Calculated properties

scheelite-type potassium tetraoxotechnetate(VII) (space group I4_1/a, tetragonal), +1.6% (001) biaxial strain, out-of-plane dimension fixed
functional: DFT-PBEsol
⟨d_NN⟩: 1.895 Å
minimum distance from O to its nearest neighbors: 1.714 Å
d_max from O to its first coordination shell: 1.714 Å

InPdZrLi (space group P4/nmm, tetragonal), lattice fixed to that of LiZrNiIn
functional: DFT-r2SCAN
⟨d_NN⟩: 2.699 Å
⟨d_NN⟩ (Pd site, 14-fold coordination): 2.999 Å

TaSSe, nanosheet, +3% uniaxial strain along the shortest lattice vector, other dimensions fixed
functional: DFT-r2SCAN
⟨d_NN⟩: 2.513 Å
geometric thickness (center to center of the outermost atoms): 3.173 Å
minimum distance from Se to its nearest neighbors: 2.601 Å
d_max from Se to its first coordination shell: 2.625 Å

iron disilicide (space group Fm-3m, cubic), +1.5% shear deformation between [110] and [001]
functional: DFT-r2SCAN
⟨d_NN⟩: 2.311 Å
minimum distance from Fe to its nearest neighbors: 2.311 Å
d_max from Fe to its first coordination shell: 2.316 Å